Calculated properties

Task: estimate the DFT (PBEsol) result for in-plane S diffusion at the Cu(111)/TiN(111) coincidence interface (N-terminated TiN) (lattices matched 4:3 by surface cells, in-plane rotation 30°, TiN lattice strained to fit by -2.4% and -2.4%) (remark: the same calculation in r2SCAN missed its lab check; an idealized interface).
Answer: Em of the S–vacancy complex on Cu sites, ∥ [1̄01] 0.88 eV and Em of the S–vacancy complex on Cu sites, ∥ [12̄1] 0.88 eV